Calculated properties

Q: What does r2SCAN meta-GGA give for Li substituting for Ga in α-Ga2O3 (space group R-3c) (1 in 16)?
A: The net spin moment of the cell is 2 μB and the largest spin moment on one atom is 0.298 μB.

Q: What does r²SCAN+SOC give for a neutral N-site vacancy (VN) (site 2 of 2) in Sc4InN3 (space group P63/mmc) (vs. pure elements, 48 atoms/cell) (remark: doubtful: it includes the strain energy of another functional's geometry)?
A: The formation energy is 4.9 eV.